DFT results

According to DFT-LDA, S substituting for N (next to 3 Mo and 3 Nb) in Nb2MoN3 (space group P-6m2) (1 in 12) has a density of states within about 0.4 eV of the Fermi energy of 0.341 states/eV per atom.
At the r²SCAN level, a free-standing 2D crystal of ordered SnS1.5Se0.5 (space group Cm) (2 layers) shows a calculated E_gap of 1.3 eV.
At the r2SCAN+D4 level, the In4AlP3Sb2 (010) surface (space group R3m) (4.3 Å film) shows an electron affinity (EA) of 3.6 eV.
At the GGA-PBE level, NaLi7B4O10 (space group P1) shows a hole effective mass mh* harmonically averaged over directions of 2.925 m_0.
At the PET-OMat-S (machine-learned potential) level, Al5InAs6 (space group P31m) shows a V/N of 24 Å³/atom.
According to GGA-PBE, Cl at the O position (6-fold site) in BaTiO3 (space group Cmm2) (under +2.4% of biaxial strain in the (110) plane, 1 in 18) has a ΔE_sub of 3.0 eV.
According to HSE, Bi at the Sn position in zinc blende SnC (1 in 16) has a calculated widest gap in the density of states around EF of 1.018 eV and a calculated gap between the highest occupied and lowest unoccupied levels of 0.000 eV.
At the GGA-PBE level, S at the P position (site 1 of 3) in Ga4Al2N3P3 (space group P3m1) (1 in 9) shows a lattice parameter a of 3.521 angstrom, a unit-cell parameter c of 17.61 angstrom, an average bond length at the dopant site (4 nearest neighbors) of 2.381 angstrom and a volumetric strain based on volume per atom of 0.679 %.
At the HSE level, a free-standing 2D crystal of MgSn3O4 (space group Pmm2) (2 layers) shows a calculated E_gap of 1.7 eV.
According to LAK, the (10-10) surface of wurtzite AlP (space group P63mc) (6.7 Å film) (remark: doubtful: it includes the strain energy of another functional's geometry) has a surface formation energy of 1.0 J/m^2.
According to PET-OMAD-S (machine-learned potential), Sr at the Ca position in CaPd5 (space group P6/mmm) (1 in 6) has a ΔE_sub of 0.0 eV.
According to PET-OMat-S+D3(BJ) (machine-learned potential), neutral interstitial Sr in SrMg2As2 (space group P-3m1) (under -3% of biaxial strain in the (0001) plane (on the ordered crystal's own axes), 30-atom cell, from the pure elements) has a defect formation energy of 2.3 eV.